Computed values

HSE06 gives Ir replacing one Pd atom in isolated 1L pentagonal PdSe₂ (remark: such sites, shapes and spins missed their lab check) a separation between the Ir atom and its closest neighbour, Se, for q = +1 of 2.35 angstrom, a Bader charge of Ir for the defect in charge state +1 of 0.21 e, a total spin magnetisation (q = 0) of 1 μB, a separation between the Ir atom and its closest neighbour, Se, for q = 0 of 2.38 angstrom, a Bader charge of Ir for the defect in charge state 0 of 0.18 e and a total spin magnetisation (q = -1) of 0.0 μB.

DD-RSH-CAM predicts that an Ir(W) center in 2H-tungsten diselenide (remark: this charge state isn't settled) has a r_min(Ir–Se), charge state q = -2 of 2.41 angstrom and a magnitude of the Ir displacement from its lattice site for defect charge -2 of 0.70 angstrom.